Computed values

With r²SCAN+rVV10, we obtain for the band of the O-H stretch of weakly hydrogen-bonded OH bonded to Si (the higher in wavenumber of 2 such; 2 modes per cell) at the reacting site before the step O-H* + SiMe3(OEt) → O-SiMe2(OEt)* + CH4 on Q³ α-cristobalite SiO2(101) surface (4.9 SiOH nm⁻²) (1.6 nm² cell) an avg. bond length (stretching bonds) of 0.964 Å, a longitudinal interatomic force constant (Cartesian IFC) of the bond of 48.9 eV/Å² and a length of the H···O hydrogen bond of 2.55 Å.
Calculations on Ni on Zr's site in monoclinic ZrO2 (space group P21/c) (charge +2, spin 1, about C1 symmetry, nucleus: Zr with 7 O at 2.03 to 2.38 Å, 2.38 Å from the atom with the most spin) with DD-PBE0 on HSE06 geometries (remark: not checked against measurements; a lower, rearranged state exists) yield a ⁹¹Zr nuclear quadrupole coupling constant (NQCC) of -49.8 MHz.
Calculations on the gas-phase reaction TiCpCl3 → TiCl3 + Cp with a collision-limit estimate on ωB97M-V//PBE0-D3(BJ) (remark: not checked against measurements; unsure, as CCSD(T) disagrees) yield an upper-limit estimate of log10(k∞ / s⁻¹) at T = 200 °C of -12.0, an upper-limit estimate of log10(k∞ / s⁻¹) at T = 300 °C of -6.5 and an upper-limit estimate of log10(k∞ / s⁻¹) at T = 400 °C of -2.6.
With RPBE//rev-vdW-DF2, we obtain for the elementary step RuF5* → RuF4* + F* on RuAl(100) (Al termination) with CH3 pre-adsorbed at 5.6 per nm² (1.07 nm² cell) (remark: this method puts whole depositions too far uphill; the layer rearranges into a higher form than its reference, and a lower one may exist) an energy of reaction with all species adsorbed separately of -1.49 eV.
With r²SCAN, we obtain for a single C atom inserted into amorphous Ti47N33O20 (in one cell, at the most stable site, with nearby atoms Ti 2.07, Ti 2.21, Ti 2.26, Ti 2.27, Ti 2.31, Ti 2.62 Å away) (remark: a most stable site has a host atom moved to another place, and a lower one may have been missed; a learned potential made the glass) a lowest of the three C vibrational frequencies with host atoms fixed of 365 1/cm, a rigid-host ν_vib(C) for the middle of the three modes of 433 1/cm and a highest of the three normal-mode frequencies of carbon in a rigid host of 586 1/cm.
With HISS, we obtain for a Ga vacancy near the interface of pseudomorphic Al0.25Ga0.75N on GaN(0001) (4.2 Å into the GaN from interface 2, the N face, (000-1), of GaN against Al0.25Ga0.75N, at a site bonded to 4 N) (remark: one site in one model; shallow levels aren't counted; the defect moves or rebonds away from this site; includes a wider rearrangement of the stack; a broken-symmetry spin state) a stable charge state at the VBM of GaN of 4 e and a lowest-energy charge state with the Fermi level at the GaN CBM of -3 e.
With r²SCAN+rVV10//rev-vdW-DF2, we obtain for the elementary step AlH(CH3)2* → Al(CH3)2* + H* on Al3Ti(110) (Al termination) with CH3CH(CH3)O pre-adsorbed at 3.6 per nm² (1.4 nm² cell) (remark: the same calculation in rev-vdW-DF2 missed its lab check on clean surfaces' barriers; the layer rearranges into a higher form than its reference, and a lower one may exist; an adsorbed state may be short-lived; the barrier may be too low, as DFT didn't follow the whole path) a reaction barrier measured from the adsorbed reactant of 0.70 eV and an activation barrier for the back reaction starting from separately adsorbed products of 1.63 eV.
Calculations on the vacancy-Nb pair (V(Hf)–Nb(Hf)) in baddeleyite-type hafnium oxide (in its lowest form at each charge) with r²SCAN (remark: not checked against measurements) yield a relaxation volume of the defect with charge -3, electron chemical potential at the VBM of 5.4 Å3, an Ω_rel for q = -3 with EF at the conduction-band minimum of 2.8 Å3, a biaxial strain coefficient of the formation energy ((001) plane, tensile strain positive) in charge state -3, Fermi energy at the valence-band maximum of -158 meV/% and a formation energy change per unit tensile strain under [100] uniaxial stress, q = -3, EF at the valence band maximum of -152 meV/%.
With binary-encounter-Bethe (BEB) theory on Hartree-Fock orbitals with an ωB97M-V threshold, we obtain for gaseous GaClBr (name: bromochlorogallium) (remark: this method missed its lab check) a maximum total EI cross section of 9.91 Å².
Calculations on a Zn atom (neighbours O at 1.94, 2.00 and 2.09 Å; H at 1.53 Å; nearest metal Ga at 3.02 Å; 1.53 Å from the defect) at an O vacancy holding two H (charge 0; as two H on metals; the missing O was bonded to 1 In, 1 Ga and 1 Zn; nearest metals Ga at 1.8 Å, Zn at 1.9 Å, In at 2.2 Å, Ga at 3.2 Å and Ga at 3.5 Å) in a-In–Ga–Zn–O with cation ratio In:Ga:Zn = 3:2:1 with HSE06 ΔSCF on r²SCAN geometries (remark: not checked against measurements; a learned potential made the glass) yield a XPS chemical shift ΔEb of the Zn 2p level relative to its mean in the defect-free film of 0.11 eV.
With LAK on r²SCAN geometries, we obtain for a Ga atom (neighbours O at 1.90, 1.91, 1.97 and 2.05 Å; H at 1.57 Å; nearest metal Ga at 3.04 Å; 1.57 Å from the defect) at interstitial H (charge -1; as H on metal; nearest metals Ga at 1.6 Å, Ga at 2.5 Å, Ga at 3.0 Å, Ga at 3.2 Å and Ga at 3.3 Å) in Ga2O3 in the amorphous state (remark: such values missed their lab check; a learned potential made the glass; usually not the lowest form at this charge; includes a lasting rearrangement of the glass) a ⁷¹Ga quadrupole coupling C_Q (eQV_zz/h) of -20.9 MHz and an electric-field-gradient (EFG) asymmetry η of 0.18.
Calculations on an O atom (bonded to 3 Ga; 2.70 Å from the defect) at an O vacancy (charge 0; the missing O was bonded to 3 Ga; nearest metals Ga at 1.4 Å, Ga at 1.6 Å, Ga at 2.6 Å, Ga at 3.3 Å and Ga at 3.3 Å) in amorphous GaZnO_x (Ga/Zn = 5/1) with LAK on r²SCAN geometries (remark: such values missed their lab check; a learned potential made the glass; includes a lasting rearrangement of the glass) yield a ¹⁷O quadrupole coupling constant (C_Q) of 3.67 MHz.
Calculations on the transfer of one iodine atom from CH3CH2I* to the surface, leaving C2H5*, on Rh(111) initially covered with 1.9 Cp rings/nm² (1.57 nm² cell) with harmonic transition-state theory on optB88-vdW//rev-vdW-DF2 (remark: the same calculation in rev-vdW-DF2 missed its lab check on clean surfaces' barriers; any barrier to entering the layer is left out) yield a log₁₀ of the reaction probability per gas-surface collision at 300 °C, without blocking by the layer of 0.0.
Calculations on subsurface S migration toward the (111) surface of Mo (1.9 S atoms/nm², from its most stable site 2.15 to 4.3 Å deep to that on the surface) with r²SCAN+rVV10 on rescaled rev-vdW-DF2 geometries (remark: not checked against measurements; metastable, as a structure with a displaced host atom lies over 1 eV lower; the saddle leads to a state with a displaced host atom; not the effective barrier, as the route passes a lower minimum that would trap the atom) yield a transition-state energy relative to the initial state, excluding zero-point energy of 0.69 eV.
With LAK on r²SCAN geometries, we obtain for an O atom (bonded to 2 In and 1 Zn; 2.80 Å from the defect) at an O vacancy (charge +2; the missing O was bonded to 2 In, 1 Ga and 1 Zn; nearest metals Ga at 1.6 Å, Zn at 2.1 Å, In at 2.6 Å, In at 2.8 Å and Zn at 3.4 Å) in a-In–Ga–Zn–O with cation ratio In:Ga:Zn = 2:1:2 (remark: such values missed their lab check; a learned potential made the glass) a ¹⁷O quadrupole coupling constant (C_Q) of 5.66 MHz.
Calculations on an O atom (bonded to 1 In and 2 Ga at 1.81 to 2.17 Å) in a-In–Ga–Zn–O with cation ratio In:Ga:Zn = 1:3:2 (defect-free, quenched sample 6) with r²SCAN with semicore states (remark: such values missed their lab check; a learned potential made the glass) yield a ¹⁷O quadrupole coupling constant (C_Q) of 4.85 MHz.
Calculations on vacancy-assisted W migration in Mo3Al (space group Pm-3n) (on Mo's site, paired with a vacancy of Mo, rich limits set by the pure elements or spontaneous vacancies, ignoring other compounds) with optB86b-vdW on r²SCAN geometries (remark: the same calculation in r2SCAN missed its lab check; diffusion in real samples may be far faster) yield a Mo-rich activation energy for diffusion via equilibrium vacancies of 6.57 eV and an Al-rich activation energy for diffusion via equilibrium vacancies of 6.26 eV.
With r²SCAN-D4/SMD//B3LYP-D4, we obtain for HF attack on an In(OH)2(H2O)-AsH2 cluster representing InAs with In–As bond rupture in aqueous medium (1 further explicit water, etchant at 1 mol/L, a path on which the metal first binds the new group) (remark: this method missed its lab check; the change with temperature is unreliable; the metal has fewer neighbors than in many solids, so may react far more easily than its film; the metal may hold too few waters; ωB97M-V's barriers on metals are below measured ones) a base-10 logarithm of the per-bond Eyring rate in s⁻¹ at 80 °C and an etchant concentration of 1 mol L⁻¹ of -1.0.
Calculations on Re migration by the interstitial mechanism in MoP (space group P-6m2) with r²SCAN (remark: not checked against measurements) yield a migration energy in the (001) plane of 0.75 eV, a migration barrier in all three dimensions of 1.10 eV and a transition-state solution energy of Re, highest saddle, vs. elemental bulk Re of 8.24 eV.
With harmonic transition-state theory on RPBE//rev-vdW-DF2, we obtain for the reaction Ni(tmeda)Cl2* → Ni(tmeda)Cl* + Cl* on Ni/Si-terminated NiSi(111) precovered with 3.9 I per nm² (1.54 nm² cell, tmeda: tetramethylethylenediamine) (remark: any barrier to entering the layer is left out; may be too fast, as any rise to the separated fragments isn't counted; may be bound too weakly, as this method favours another spin) a log₁₀ of the reaction probability per gas-surface collision at 300 °C, without blocking by the layer of -11.5.
Calculations on an In atom (with a share of the trapped electrons; neighbours O at 2.17, 2.27, 2.27 and 2.40 Å; H at 1.91 Å; nearest metal Ga at 2.82 Å; 1.77 Å from the defect) at an O vacancy holding one H (charge -1; as H on metal; the missing O was bonded to 1 In, 1 Ga and 1 Zn; nearest metals In at 1.8 Å, Zn at 2.1 Å, Ga at 2.3 Å, In at 3.2 Å and In at 3.3 Å) in a-In–Ga–Zn–O with cation ratio In:Ga:Zn = 2:3:1 with r²SCAN ΔSCF (remark: not checked against measurements; a learned potential made the glass; it may ionize in a larger cell; metals trap two of the electrons, and in HSE06 such forms are almost never as stable as charge +1; includes a lasting rearrangement of the glass; without the cell's charged background, about 0.2 eV higher per unit of positive charge) yield a XPS chemical shift ΔEb of the In 3d level relative to its mean in the defect-free film of -0.03 eV.
With r²SCAN molecular dynamics, we obtain for the recoil ejection of Al(NH2) from the surface of AlN(0001) with a 75:25 NH2/NH3 termination of the top Al atoms (kick along the outward normal to the group Al(NH2) as a whole, which has 3 Al-N bonds to the surface and whose Al lies 2.42 Å below the highest atom, 1.00 nm² cell at 0 K, one trajectory after a recoil of 13.92 eV, the departing fragment being the kicked atoms with any ligands that hung on them, less any that have broken away) (remark: may be off, as the trajectory didn't conserve energy well) a kinetic energy of the departing fragment along the surface normal at t = 372.81 fs of 0.45 eV and a kinetic energy of the departing fragment along the surface normal at t = 416.59 fs of 0.32 eV.
Calculations on a C atom (in C16H41N4Ta; bonded to 3 H and C; one of 9 alike) of reacted Ta(NtBu)(NEt2)3 (turned into C16H41N4Ta (with H2 from the slab, on O)) on amorphous Al2O3 bearing 7.2 OH groups per square nanometer (coverage 0.45 per nm²) with HSE06 ΔSCF on r²SCAN+rVV10 geometries (remark: its lab check passed, but had no case like this; one small patch, and a learned potential made the glass; the surface is metastable, as it has a lower form; other products may be lower) yield a C 1s BE (vs. E_vac of the adsorbate-free surface, one-point calibration to experiment) of 289.80 eV.
Calculations on a Ru-for-Ge substitution (Ru(Ge)) in rutile germanium dioxide (space group P42/mnm) (charge +1, spin 3/2, about D2h symmetry, nucleus: Ge with 6 O at 1.85 to 1.91 Å, 2.93 Å from the atom with the most spin, mean of 2 alike) with r²SCAN on HSE06 geometries (remark: the isotropic part lacks core polarization) yield an isotropic hyperfine coupling A_iso of the ⁷³Ge nucleus of -8.07 MHz and an anisotropic ⁷³Ge hyperfine coupling constant b (A∥ = a + 2b) of -0.40 MHz.